First-principles data

## thortveitite-type Sc2Ge2O7, Ru-for-Ge substitution, substituted fraction x = 1/6
SG4 results
remark: doubtful: it includes the strain energy of another functional's geometry
substitutional energy: 4.28 eV

## chalcopyrite CuInTe2, Sr-for-In substitution, substituted fraction x = 1/8
SevenNet-l3i5 (machine-learned potential) results
substitutional energy: -1.32 eV

## Ba2Cu4AsSb3 (C222, no. 21), P-for-Sb substitution (4-fold site), substituted fraction x = 1/9
PET-OMat-S (machine-learned potential) results
substitutional energy: -0.10 eV

## Mg3Pb4S3Se4 (Cm, no. 8), Cl-for-Se substitution (site 4 of 4), substituted fraction x = 1/12
LDA results
remark: doubtful: it includes the strain energy of another functional's geometry
substitutional energy: -0.61 eV